## MgLaAgIn(110) (space group F4̄3m, no. 216), 7.7 Å film
r2SCAN+SOC results
E_vac − EF: 3.5 eV